Crystal & System & Theory & Remark & Result \\
\hline
pristine Ru(0001) after an uptake of 1.3 O atoms nm⁻² & recoil ejection of Ru from the surface, kick along the outward normal to the Ru atom, which has 9 Ru-Ru and 1 Ru-O bonds to the surface and lies 1.09 Å below the highest atom, 0.76 nm² cell at 0 K & r²SCAN+rVV10 on r²SCAN geometries & the same calculation in r2SCAN missed its lab check on differences between elements' cohesive energies & frozen-atom removal energy (to take neutral Ru far away with every atom frozen) 8.81 eV \\
gas-phase protolysis Ru(CH2CHCH2)2(cod) + N2H4 → Ru(CH2CHCH2)(NH2NH)(cod) + CH3CHCH2 & cod: 1,5-cyclooctadiene & transition-state theory with Eckart tunneling on PW6B95-D3(BJ)//ωB97X-D3(BJ) & the same calculation in ωB97M-V missed its lab check on rates; a far lower saddle may exist & log10 of the rate constant in cm³ molecule⁻¹ s⁻¹ (100 °C, high-pressure limit) -27.9; log10 of the rate constant in cm³ molecule⁻¹ s⁻¹ (200 °C, high-pressure limit) -25.1; log10 of the rate constant in cm³ molecule⁻¹ s⁻¹ (300 °C, high-pressure limit) -23.3; log10 of the rate constant in cm³ molecule⁻¹ s⁻¹ (400 °C, high-pressure limit) -21.9 \\